Calculated properties

amorphous SiO₂ surface at a coverage of 4.1 F atoms per nm², C atom (in C4H8O; bonded to 2 H and 2 C; one of 2 alike) of reacted butanal (inserted into a surface Si-O bond), 0.69 nm⁻² coverage
functional: PBEsol ΔSCF on r²SCAN+rVV10 geometries
remark: not checked against measurements; one small patch, and a learned potential made the glass; the surface is metastable, as it has a lower form; other products may be lower
core-level C 1s binding-energy shift (relative to C bonded to 2 H and 2 C in gaseous butanal, a mean over 2 such atoms): -0.70 eV

clean (1̄11)-oriented monoclinic HfO₂ surface, C atom (bonded to 2 H, C and S) of intact adsorbed BuSH, 0.76 nm⁻² coverage
functional: HSE06 ΔSCF on r²SCAN+rVV10 geometries
remark: not checked against measurements
core-level C 1s binding-energy shift (relative to C bonded to 2 H, C and S in gaseous BuSH): -0.47 eV

hydroxylated monoclinic ZrO₂(1̄11) surface (4.5 bridging OH/nm²), C atom (bonded to N and 2 C; C-N 1.35 Å, C-C 1.40 to 1.41 Å) of intact adsorbed benzotriazole, 0.75 nm⁻² coverage
functional: PBEsol ΔSCF on r²SCAN+rVV10 geometries
remark: not checked against measurements; at best metastable, as a reacted form is lower; a bond of the surface opens
core-level C 1s binding-energy shift (relative to C bonded to N and 2 C in gaseous benzotriazole, 1.36, 1.39 and 1.41 Å from its heavy neighbours): -0.89 eV